Simulation summary

Compound & Symmetry & System & Theory & Remark & ΔEf [eV per atom] \\
\hline
PtNiSi & F-43m & - & vdW-DF2 & doubtful: it includes the strain energy of another functional's geometry & -0.3 \\
LaGaO3 & Imma & - & PBEsol & - & -2.8 \\
orthorhombic Cd3 S2 Se1 & Imm2 & - & PBEsol & - & -0.6 \\
InGa3Sb4 & I-42m & Fmm2 order & r2SCAN & - & -0.2 \\
KAl2Ga & F-43m & - & PBEsol & - & 0.3 \\
Sn2GeGa5 & P3m1 & - & optB88-vdW & doubtful: it includes the strain energy of another functional's geometry & 0.1 \\
monoclinic Co2 O4 Pd1 Pt1 & C2/m & - & vdW-DF-cx & doubtful: it includes the strain energy of another functional's geometry & -1.0 \\
cubic Al6 La1 & Pm-3m & - & rSCAN & - & 0.4 \\
tetragonal As2 S2 Te1 & I41md & - & MACE-MPA-0+D3(BJ) (machine-learned potential) & - & 0.0 \\
Sr2VTaO6 & P4/mmm & - & PBE & - & -2.8 \\
trigonal Cd2 Hg1 S2 Se1 & P3m1 & - & PET-OMat-S (machine-learned potential) & - & -0.5 \\
rhombohedral Cl2 La1 P2 Ta1 & R-3m & - & r2SCAN & doubtful: it includes the strain energy of another functional's geometry & -0.9 \\